Relaxed structures from a DFT study of B on Si's site in Si2N2O (Cmc21)

They can include metastable forms and reference structures, such as a clean host or a free molecule. Learned potentials proposed many of the starting structures, and made any amorphous part.

A periodic cell (BN64O32Si63, net moment 1 μB), relaxed in HSE06:
160
Lattice="4.4423 8.2515 -9.7118 -4.4423 -8.2515 -9.7118 -13.327 -2.7505 0" pbc="T T T"
N -1.962 -0.657 -18.668
Si -11.76 -3.573 -16.997
Si -10.455 -0.825 -16.999
Si -7.306 -0.833 -16.99
Si -1.58 -0.81 -16.999
O -13.333 -3.883 -16.766
O -8.883 -1.143 -16.757
N -11.372 -2.073 -16.24
N -6.389 -2.076 -16.228
N -2.483 -2.069 -16.243
N -6.921 0.667 -16.225
N -1.956 0.696 -16.243
Si -10.46 -4.674 -14.567
Si -11.755 -1.924 -14.568
Si -6.012 -1.927 -14.552
Si -2.864 -1.923 -14.571
Si -10.451 0.821 -14.57
Si -7.303 0.81 -14.551
Si -1.575 0.834 -14.571
Si -7.305 -4.662 -14.548
O -8.888 -4.354 -14.338
O -4.435 -1.615 -14.335
O -8.878 1.131 -14.332
O 0 1.151 -14.335
N -10.831 -6.187 -13.818
N -11.391 -3.437 -13.813
N -6.404 -3.413 -13.774
N -2.482 -3.43 -13.816
N -10.824 -0.688 -13.811
N -6.916 -0.687 -13.776
N -1.953 -0.674 -13.814
N -6.391 2.074 -13.816
N -2.494 2.084 -13.823
Si -6.013 1.927 -12.151
Si -2.872 1.933 -12.151
Si -10.461 -6.331 -12.14
Si -7.315 -6.317 -12.134
Si -11.777 -3.584 -12.142
Si -2.885 -3.579 -12.145
Si -6.018 -3.549 -12.089
Si -7.275 -0.869 -12.09
Si -10.441 -0.839 -12.139
Si -1.602 -0.832 -12.134
Si -1.566 4.672 -12.137
Si 1.582 4.673 -12.139
O -8.889 -6.645 -11.903
O -13.351 -3.902 -11.897
O -4.447 -3.927 -11.915
O -8.87 -1.155 -11.879
O -4.444 1.621 -11.907
O 0.008 4.354 -11.899
N -15.275 -7.566 -11.389
N -11.384 -7.573 -11.383
N -10.849 -4.825 -11.388
N -6.948 -4.813 -11.381
N -11.395 -2.072 -11.391
N -2.552 -2.062 -11.387
N -10.818 0.678 -11.387
N -6.935 0.685 -11.396
N -1.972 0.681 -11.389
N -6.399 3.426 -11.383
N -2.489 3.433 -11.381
N 1.955 6.183 -11.384
N -6.374 -2.077 -11.265
B -5.985 -2.03 -9.758
Si -16.195 -10.175 -9.713
Si -14.916 -7.41 -9.714
Si -11.766 -7.425 -9.71
Si -6.019 -7.398 -9.712
Si -10.464 -4.678 -9.715
Si -7.313 -4.615 -9.716
Si -11.792 -1.94 -9.722
Si -3.019 -1.928 -9.721
Si -10.464 0.804 -9.715
Si -7.291 0.825 -9.747
Si -1.625 0.807 -9.712
Si -6.012 3.575 -9.718
Si -2.867 3.58 -9.71
Si -1.57 6.328 -9.708
Si 1.583 6.335 -9.713
O -13.339 -7.105 -9.469
O -4.44 -7.11 -9.474
O -8.898 -4.354 -9.474
O -4.604 -1.677 -9.495
O -0.043 1.081 -9.471
O -4.444 3.89 -9.474
O 0.006 6.626 -9.468
O -8.864 1.004 -9.443
N -15.278 -8.929 -8.958
N -11.376 -8.931 -8.952
N -10.845 -6.184 -8.954
N -6.916 -6.135 -8.959
N -11.386 -3.435 -8.963
N -2.531 -3.425 -8.968
N -6.419 -3.324 -9.004
N -6.82 -0.753 -8.998
N -10.895 -0.683 -8.962
N -2.076 -0.681 -8.956
N -6.388 2.046 -8.957
N -6.935 4.812 -8.957
N 1.994 4.832 -8.957
N -2.5 2.078 -8.948
N -1.953 4.824 -8.949
Si -10.462 -6.331 -7.283
Si -7.31 -6.3 -7.295
Si -11.774 -3.583 -7.296
Si -2.882 -3.581 -7.293
Si -6.013 -3.546 -7.344
Si -7.284 -0.858 -7.27
Si -10.465 -0.839 -7.307
Si -1.615 -0.83 -7.303
Si -6.015 1.927 -7.277
Si -2.868 1.933 -7.274
Si -1.562 4.674 -7.279
Si 1.593 4.675 -7.289
O -8.866 -1.165 -7.184
O -8.883 -6.624 -7.056
O -13.357 -3.877 -7.096
O -4.454 -3.899 -7.068
O 0.017 4.357 -7.066
O -4.446 1.622 -7.039
N -6.937 -4.787 -6.553
N -15.282 -7.572 -6.53
N -10.862 -4.827 -6.53
N -11.363 -2.082 -6.529
N -6.372 -2.069 -6.514
N -2.502 -2.08 -6.523
N -10.816 0.669 -6.537
N -6.929 0.662 -6.545
N -1.966 0.676 -6.525
N -6.408 3.425 -6.528
N -2.477 3.434 -6.511
Si -10.462 -4.672 -4.865
Si -7.31 -4.66 -4.877
Si -11.753 -1.924 -4.859
Si -2.859 -1.928 -4.851
Si -10.453 0.824 -4.86
Si -7.303 0.818 -4.86
Si -1.576 0.83 -4.857
Si -5.998 -1.929 -4.843
O -8.887 -4.348 -4.64
O -4.43 -1.609 -4.598
O -8.876 1.133 -4.636
O 0.001 1.147 -4.635
N -11.38 -3.43 -4.1
N -6.39 -3.43 -4.095
N -2.481 -3.434 -4.097
N -10.83 -0.682 -4.103
N -6.928 -0.684 -4.1
N -1.943 -0.678 -4.098
N -2.492 2.074 -4.095
Si -11.756 -3.574 -2.429
Si -10.456 -0.823 -2.428
Si -7.31 -0.83 -2.427
Si -1.572 -0.818 -2.425
O -13.327 -3.889 -2.183
O -8.883 -1.149 -2.196
N -11.373 -2.07 -1.672
N -6.386 -2.071 -1.669
N -1.952 0.688 -1.67

A periodic cell (BN64O32Si63, charge -1), relaxed in HSE06:
160
Lattice="4.4423 8.2515 -9.7118 -4.4423 -8.2515 -9.7118 -13.327 -2.7505 0" pbc="T T T"
N -1.962 -0.671 -18.652
Si -11.757 -3.573 -16.999
Si -10.458 -0.824 -16.998
Si -7.308 -0.834 -17
Si -1.581 -0.809 -16.973
O -13.331 -3.883 -16.764
O -8.885 -1.145 -16.766
N -11.38 -2.066 -16.24
N -6.394 -2.085 -16.249
N -2.49 -2.074 -16.238
N -6.93 0.673 -16.241
N -1.965 0.687 -16.204
Si -10.469 -4.671 -14.564
Si -7.317 -4.676 -14.57
Si -11.773 -1.916 -14.567
Si -6.011 -1.935 -14.577
Si -2.86 -1.92 -14.565
Si -10.439 0.83 -14.571
Si -7.284 0.832 -14.56
Si -1.613 0.867 -14.504
O -8.892 -4.359 -14.33
O -4.44 -1.629 -14.34
O -8.864 1.146 -14.33
O -0.011 1.156 -14.328
N -10.841 -6.183 -13.812
N -11.395 -3.429 -13.812
N -6.398 -3.435 -13.809
N -2.486 -3.432 -13.814
N -10.82 -0.681 -13.818
N -6.917 -0.684 -13.816
N -1.951 -0.682 -13.817
N -6.343 2.063 -13.816
N -2.511 2.072 -13.694
Si -5.852 1.925 -12.151
Si -10.469 -6.33 -12.14
Si -7.313 -6.328 -12.137
Si -11.787 -3.566 -12.14
Si -6.01 -3.581 -12.139
Si -2.862 -3.56 -12.141
Si -10.436 -0.821 -12.145
Si -7.269 -0.809 -12.138
Si -1.623 -0.741 -12.134
B -2.85 1.952 -12.143
Si -1.589 4.602 -12.137
Si 1.572 4.675 -12.145
O -8.891 -6.627 -11.899
O -4.436 -3.896 -11.91
O -13.362 -3.83 -11.884
O -8.853 -1.092 -11.899
O -4.291 1.682 -11.936
O 0.008 4.362 -11.908
N -15.277 -7.567 -11.387
N -11.366 -7.592 -11.385
N -10.872 -4.827 -11.387
N -6.926 -4.826 -11.376
N -11.349 -2.07 -11.387
N -6.389 -2.082 -11.376
N -2.5 -2.05 -11.392
N -10.831 0.682 -11.391
N -6.823 0.682 -11.389
N -2.017 0.773 -11.441
N -2.486 3.338 -11.429
N -6.362 3.422 -11.394
N 1.961 6.181 -11.381
Si -1.607 0.862 -9.788
Si -2.872 3.539 -9.78
Si -16.197 -10.179 -9.717
Si -14.899 -7.423 -9.716
Si -11.748 -7.44 -9.716
Si -6.021 -7.423 -9.703
Si -10.475 -4.673 -9.72
Si -7.318 -4.677 -9.705
Si -11.769 -1.913 -9.725
Si -6.014 -1.933 -9.702
Si -2.866 -1.911 -9.722
Si -10.44 0.828 -9.724
Si -7.272 0.83 -9.735
Si -5.998 3.579 -9.723
Si -1.576 6.298 -9.723
Si 1.578 6.328 -9.71
O -13.322 -7.123 -9.48
O -4.444 -7.112 -9.479
O -8.897 -4.365 -9.496
O -4.443 -1.628 -9.459
O -8.858 1.131 -9.524
O -0.015 1.15 -9.514
O -4.433 3.903 -9.479
O -0.001 6.624 -9.483
N -15.284 -8.928 -8.957
N -11.368 -8.944 -8.959
N -10.844 -6.182 -8.96
N -11.383 -3.422 -8.962
N -2.48 -3.421 -8.961
N -10.837 -0.674 -8.961
N -6.923 -0.677 -8.955
N -1.954 -0.656 -8.984
N -6.385 2.079 -8.951
N -2.501 2.071 -8.954
N -6.931 4.82 -8.959
N -1.956 4.794 -8.978
N 1.977 4.825 -8.956
N -6.934 -6.178 -8.941
N -6.41 -3.435 -8.937
Si -10.462 -6.328 -7.288
Si -7.311 -6.326 -7.261
Si -11.758 -3.575 -7.291
Si -6.024 -3.592 -7.26
Si -2.867 -3.57 -7.291
Si -10.458 -0.827 -7.291
Si -7.306 -0.829 -7.286
Si -1.578 -0.81 -7.314
Si -6.015 1.928 -7.282
Si -2.872 1.927 -7.296
Si -1.578 4.66 -7.309
Si 1.577 4.675 -7.289
O -8.89 -6.638 -7.057
O -13.333 -3.883 -7.062
O -4.439 -3.893 -7.054
O -8.883 -1.14 -7.058
O 0.001 4.355 -7.069
O -4.445 1.614 -7.033
N -15.269 -7.565 -6.531
N -10.846 -4.823 -6.532
N -6.926 -4.837 -6.486
N -11.375 -2.071 -6.53
N -6.394 -2.074 -6.522
N -2.488 -2.061 -6.54
N -10.835 0.678 -6.529
N -6.933 0.679 -6.527
N -1.957 0.682 -6.531
N -6.402 3.433 -6.524
N -2.491 3.427 -6.525
Si -10.443 -4.676 -4.861
Si -11.755 -1.93 -4.857
Si -2.863 -1.921 -4.865
Si -10.459 0.824 -4.857
Si -7.309 0.816 -4.855
Si -1.575 0.827 -4.862
Si -7.312 -4.717 -4.79
Si -6.012 -1.942 -4.848
O -8.884 -4.32 -4.638
O -4.436 -1.609 -4.627
O -8.883 1.13 -4.62
O -0.002 1.146 -4.626
N -11.382 -3.439 -4.106
N -6.383 -3.44 -4.096
N -2.477 -3.426 -4.105
N -10.838 -0.684 -4.101
N -6.927 -0.687 -4.098
N -1.946 -0.678 -4.099
N -2.496 2.069 -4.098
Si -11.737 -3.596 -2.43
Si -7.305 -0.854 -2.428
Si -10.459 -0.827 -2.43
Si -1.564 -0.828 -2.427
O -13.318 -3.892 -2.187
O -8.886 -1.141 -2.196
N -11.374 -2.075 -1.675
N -6.406 -2.111 -1.676
N -1.955 0.677 -1.666
